[PET-OMat-S+D3(BJ) (machine-learned potential)] Pb₃Mg₃Se₅Te [P3m1]: frequency of the lowest Γ-point optical mode (negative values denote imaginary frequencies) = -32.08 cm⁻¹
[DFT (PBEsol)] CaB4O7 [Cmcm]: frequency of the lowest Γ-point optical mode (negative values denote imaginary frequencies) = 192.4 cm⁻¹, average high-frequency dielectric constant = 3.165, mean long-wavelength refractive index = 1.779
[DFT (PBEsol)] GaCuAu₂ [P4/mmm]: frequency of the lowest Γ-point optical mode (negative values denote imaginary frequencies) = 38.82 cm⁻¹
[PET-OMat-S (machine-learned potential)] CuNaPS₄ [I-4]: frequency of the lowest Γ-point optical mode (negative values denote imaginary frequencies) = 47.41 cm⁻¹
[PET-OMat-S (machine-learned potential)] CuCoTa₂ [I4/mmm]: frequency of the lowest Γ-point optical mode (negative values denote imaginary frequencies) = 95.52 cm⁻¹
[DFT (PBEsol)] Zn₂MgO₃ [P3m1], uniaxial ε_[11-20] = +2.4%, ε_⊥ = 0: frequency of the lowest Γ-point optical mode (negative values denote imaginary frequencies) = 55.90 cm⁻¹
[r2SCAN meta-GGA] ZrAg₈ [I4/mmm]: frequency of the lowest Γ-point optical mode (negative values denote imaginary frequencies) = 75.82 cm⁻¹
[PET-OMat-S+D3(BJ) (machine-learned potential)] C₁₀H₁₀Cl₂CdN₆O₂ [P-1], under 3 GPa pressure: frequency of the lowest Γ-point optical mode (negative values denote imaginary frequencies) = 34.16 cm⁻¹
[r²SCAN+D3(BJ)] In₂TeSe [P-6m2]: frequency of the lowest Γ-point optical mode (negative values denote imaginary frequencies) = 17.04 cm⁻¹
[HSE06 hybrid DFT] AuCu2Hg [I-4m2]: frequency of the lowest Γ-point optical mode (negative values denote imaginary frequencies) = 83.72 cm⁻¹
[MACE-MPA-0 (machine-learned potential)] In₃AlAu₂Ag₁₀ [Pmmm]: frequency of the lowest Γ-point optical mode (negative values denote imaginary frequencies) = 27.65 cm⁻¹
[PET-OMat-S (machine-learned potential)] CaZr4N5 [I4/m]: frequency of the lowest Γ-point optical mode (negative values denote imaginary frequencies) = 149.0 cm⁻¹
[HSE06 hybrid DFT] In₆Mg₂N [Fm-3m]: frequency of the lowest Γ-point optical mode (negative values denote imaginary frequencies) = 13.80 cm⁻¹
[DFT (PBEsol)] Ca₃SrPo₄ [Pm-3m]: frequency of the lowest Γ-point optical mode (negative values denote imaginary frequencies) = 38.04 cm⁻¹
[MACE-MPA-0 (machine-learned potential)] PdCr₂B₂ [Immm] (remark: not the ground state): frequency of the lowest Γ-point optical mode (negative values denote imaginary frequencies) = 168.4 cm⁻¹
[PET-MAD-S 1.6+D3(BJ) (machine-learned potential)] C5H5Br2N [Pca21], at 1.5 GPa: frequency of the lowest Γ-point optical mode (negative values denote imaginary frequencies) = 19.24 cm⁻¹
[r2SCAN meta-GGA] PdRu₃Mn₈ [P4/mmm] (remark: doubtful: it relaxed to a cell whose proportions differ from the given one's by over 8%): frequency of the lowest Γ-point optical mode (negative values denote imaginary frequencies) = -38.40 cm⁻¹
[EAM (force field)] CuPtW₂Mo₃Ti [Pm]: frequency of the lowest Γ-point optical mode (negative values denote imaginary frequencies) = 101.7 cm⁻¹
[BEEF-vdW] Cu2RhAl3 [P4/mmm]: frequency of the lowest Γ-point optical mode (negative values denote imaginary frequencies) = 110.0 cm⁻¹
[PET-OMAD-S (machine-learned potential)] BiInKCs [R3m]: frequency of the lowest Γ-point optical mode (negative values denote imaginary frequencies) = 47.96 cm⁻¹
[PET-OMat-S (machine-learned potential)] Sn₂HgNiU₂ [P-6m2]: frequency of the lowest Γ-point optical mode (negative values denote imaginary frequencies) = 36.74 cm⁻¹
[HSE06 hybrid DFT] Al₄NiAg₂ [R-3m]: frequency of the lowest Γ-point optical mode (negative values denote imaginary frequencies) = 48.16 cm⁻¹
[MACE-MPA-0 (machine-learned potential)] Al₆Ba₄O₁₂Te [I-43m]: frequency of the lowest Γ-point optical mode (negative values denote imaginary frequencies) = 55.41 cm⁻¹
[DFT (PBEsol)] KGaS2 [I-42d]: frequency of the lowest Γ-point optical mode (negative values denote imaginary frequencies) = 65.96 cm⁻¹
[DFT (PBEsol)] InNb₈ [I4/mmm]: frequency of the lowest Γ-point optical mode (negative values denote imaginary frequencies) = 82.77 cm⁻¹
[rVV10] C₃S₈ [P-1]: frequency of the lowest Γ-point optical mode (negative values denote imaginary frequencies) = 37.86 cm⁻¹
[PET-OMat-S+D3(BJ) (machine-learned potential)] COS [R3m]: frequency of the lowest Γ-point optical mode (negative values denote imaginary frequencies) = 111.4 cm⁻¹
[MACE-MPA-0 (machine-learned potential)] RhSn2 [Fm-3m]: frequency of the lowest Γ-point optical mode (negative values denote imaginary frequencies) = 125.4 cm⁻¹
[PET-OMat-S (machine-learned potential)] Cu₉PtAg₂Ni₃ [Cm]: frequency of the lowest Γ-point optical mode (negative values denote imaginary frequencies) = 59.05 cm⁻¹
[SevenNet-l3i5 (machine-learned potential)] NbAlCa₂O₆ [Fm-3m]: frequency of the lowest Γ-point optical mode (negative values denote imaginary frequencies) = -189.4 cm⁻¹
[MACE-MPA-0 (machine-learned potential)] AlMn₄W [F-43m]: frequency of the lowest Γ-point optical mode (negative values denote imaginary frequencies) = 60.46 cm⁻¹
[HSE06 hybrid DFT] Hf5IrGa2 [I4/mmm]: frequency of the lowest Γ-point optical mode (negative values denote imaginary frequencies) = 82.97 cm⁻¹